Computed values

the learned potential PET-MAD, at its own relaxed structure and not DFT's gives CuPdRbS<sub>3</sub> (C2/m, #12) a mean atomic volume of the MLFF-optimized structure of 29.14 Å3/atom, a MLFF-predicted E<sub>form</sub> after MLFF relaxation of -0.589 eV/atom and an energy relative to competing phases from a machine-learning potential at its own optimized geometries of 85 meV/atom.

DFT-HSE06 gives Sc2Hf5O13 (P1) a theoretical VBM–CBM gap of 6.01 eV.

DFT-r2SCAN gives NaS<sub>2</sub>Sc (R-3m, #166) a D<sub>calc</sub> of 2.73 g/cm^3 and an E<sub>coh</sub> per atom of 4.77 eV/atom.

DFT-r2SCAN gives CoFeSbTi (F-43m, #216) a ΔH<sub>f</sub> of -0.25 eV/atom.

r2SCAN+U predicts that lead manganese tungstate (R-3, #148) has a D<sub>calc</sub> of 9.38 g/cm^3 and a decomposition energy ΔE<sub>d</sub> (compound minus competing phases) of 9 meV/atom.

DFT-r2SCAN predicts that AsFeRh (Pnma, #62) has a V/N of 13.7 Å3/atom.

DFT-r2SCAN predicts that I<sub>2</sub>Mo<sub>2</sub>Se (P1, #1) (non-spin-polarized) has a V/N of 28.8 Å3/atom.

DFT-r2SCAN predicts that AcN<sub>2</sub>Pr (Cmmm, #65) has a ΔH<sub>f</sub> of -1.31 eV/atom.

DFT-PBE gives CrI<sub>6</sub>Mo (Fdd2, #43) a D<sub>calc</sub> of 4.96 g/cm^3, a decomposition energy ΔE<sub>d</sub> (compound minus competing phases) of 61 meV/atom and an E<sub>coh</sub> per atom of 2.59 eV/atom.

DFT-PBE predicts that Cs<sub>3</sub>KPd (Pm-3m, #221) has a net spin moment of 0.00 μB/atom.

r2SCANh predicts that C<sub>2</sub>O<sub>6</sub>RbRu (R-3, #148) has a ΔH<sub>f</sub> of -1.47 eV/atom.

diffusion Monte Carlo on cohesion (with LDA's fixed nodes) predicts that anti-Ruddlesden–Popper As<sub>2</sub>Ca<sub>4</sub>O has a DMC cohesive energy of 4.07 eV/atom.

r2SCAN+U predicts that FeMn<sub>2</sub>O<sub>6</sub> (P-42<sub>1</sub>m, #113) has a ΔH<sub>f</sub> of -1.64 eV/atom.

r2SCAN+rVV10 predicts that Tl2TeBr6 (Fm-3m) has a D<sub>calc</sub> of 5.78 g/cm^3, a decomposition energy ΔE<sub>d</sub> (compound minus competing phases) of 16 meV/atom and an E<sub>coh</sub> per atom of 2.46 eV/atom.

r2SCAN+U predicts that SrMnHf2O6 (Cmcm) has a maximum on-site magnetic moment of 4.23 μ_B, a magnetic polarization J of 0.00 T and an energy gain of the FM state over the most stable alternative spin configuration of -6.4 meV per magnetic atom.

DFT-PBEsol predicts that Fe<sub>4</sub>LuSi<sub>2</sub> (P4<sub>2</sub>/mnm, #136) has a D<sub>calc</sub> of 8.58 g/cm^3 and a DOS at the Fermi level of 0.68 per eV per atom.

DFT-r2SCAN predicts that B<sub>2</sub>SiVW<sub>4</sub> (I4/mcm, #140) has a net spin moment of 0.00 μB/atom.

r2SCAN+U predicts that Cl<sub>6</sub>NaTl<sub>2</sub>V (C2/m, #12) has a maximum on-site magnetic moment of 1.75 μ_B, a magnetic polarization J of 0.00 T and an energy gain of the FM state over the most stable alternative spin configuration of -1 meV per magnetic atom.

DFT-PBE gives IrMn<sub>3</sub>Pd<sub>2</sub> (P2/m, #10) a ΔH<sub>f</sub> of -0.26 eV/atom.

r2SCAN+U gives NiFe4Ti3O12 (P1) an energy gain of the FM state over the most stable alternative spin configuration of -25 meV per magnetic atom.

diffusion Monte Carlo on cohesion (with LDA's fixed nodes) gives AsCa<sub>3</sub>N (Pnma, #62) a DMC cohesive energy of 3.83 eV/atom.

DFT-HSE06 gives F<sub>3</sub>O<sub>3</sub>PPb<sub>2</sub> (Cc, #9) a theoretical VBM–CBM gap of 5.14 eV.

DFT-r2SCAN gives B<sub>4</sub>Ir<sub>3</sub>Sc (P6<sub>3</sub>/m, #176) a ΔH<sub>f</sub> of -0.63 eV/atom.

DFT-r2SCAN predicts that BBa<sub>2</sub>C<sub>3</sub>N<sub>3</sub> (Imm2, #44) has a V/N of 19.8 Å3/atom.

DFT-r2SCAN predicts that PtRh<sub>2</sub>U<sub>3</sub>Zn<sub>3</sub> (P-62m, #189) has a ΔH<sub>f</sub> of -0.55 eV/atom.

r2SCAN+rVV10 predicts that KMnFeP2 (Cmme) has a V/N of 20.2 Å3/atom.

r2SCAN, by a search for non-collinear orders predicts that Cr<sub>2</sub>Mn<sub>3</sub>O<sub>9</sub>Sc (P6<sub>3</sub>cm, #185) has a total magnetization from a noncollinear calculation of 0.00 μB per formula unit.

r2SCAN+rVV10 gives C<sub>4</sub>Na<sub>3</sub>Pt<sub>2</sub>Rb (Pm, #6) a D<sub>calc</sub> of 4.90 g/cm^3, a decomposition energy ΔE<sub>d</sub> (compound minus competing phases) of 77 meV/atom and an E<sub>coh</sub> per atom of 4.79 eV/atom.

DFT-r2SCAN gives CuO<sub>8</sub>ScW<sub>2</sub> (P-1, #2) a ΔH<sub>f</sub> of -2.41 eV/atom.

DFT-PBE gives tetragonal Br<sub>5</sub>CsPb<sub>2</sub> (I4/mcm, #140) a V/N of 37.2 Å3/atom.

DFT-r2SCAN gives LuNi2Be3 (P6/mmm) a V/N of 11.7 Å3/atom.

r2SCAN+U predicts that Cs4NiO5 (C2/m) (remark: the magnetic order is undecided) has a net spin moment of 0.10 μB/atom.